Calculated properties

- S diffusion along the coincidence interface of Rh(111) with TiN(001), matched at 16:11 surface cells, rotated by 4.3°, TiN strained by 2.4% and -0.8%: r2SCAN (remark: this method missed its lab check; an idealized interface) energy of the segregated solute minus that at its most stable site in bulk Rh -1.19 eV